First-principles data

v2-sregTM gives Mg₃Zr₂Ga₃ intermetallic [Pmmm] an electronic DOS in a window of about ±0.4 eV centered on the Fermi energy of 0.351 states/eV per atom.
DFT-r2SCAN predicts that Ti₃Nb₂Cr₂ intermetallic [C2/m] has an electronic DOS in a window of about ±0.4 eV centered on the Fermi energy of 1.244 states/eV per atom.
r2SCAN+SOC predicts that Au₄Cu₂Li₃ intermetallic [C2/m] has an electronic DOS in a window of about ±0.4 eV centered on the Fermi energy of 0.249 states/eV per atom.
DFT-HSE06 gives an Ag_Rh center (9-fold site) in ZrRhSn intermetallic [P6̄2c] (1/12 substitution) an electronic DOS in a window of about ±0.4 eV centered on the Fermi energy of 0.263 states/eV per atom.
DFT-HSE06 gives a neutral Ti_Mo center in Ti₄MoSi₃ (titanium molybdenum silicide) [Cmmm] (32 atoms/cell) an electronic DOS in a window of about ±0.4 eV centered on the Fermi energy of 0.558 states/eV per atom.
DFT-r2SCAN gives a neutral V_Ir center (12-fold site) in YIr₆Ge₃Si [P6̄m2] (33 atoms/cell) an electronic DOS in a window of about ±0.4 eV centered on the Fermi energy of 0.340 states/eV per atom.
DFT-HSE06 gives a Pt_Ni center in Ni₂As (nickel arsenide) [Fm3̄m] (1/16 substitution) an electronic DOS in a window of about ±0.4 eV centered on the Fermi energy of 0.603 states/eV per atom.
DFT-PBEsol predicts that a Mn_Cu center (next to 10 Cu, 3 Ni and 1 Y) in YNi₃Cu₉ intermetallic [P1̄] (1/18 substitution) has an electronic DOS in a window of about ±0.4 eV centered on the Fermi energy of 0.541 states/eV per atom, a spin polarization near the Fermi level of -7.25 %, a total magnetization of the cell of 3.919 μB and a largest local spin magnetic moment μ_spin of 3.420 μB.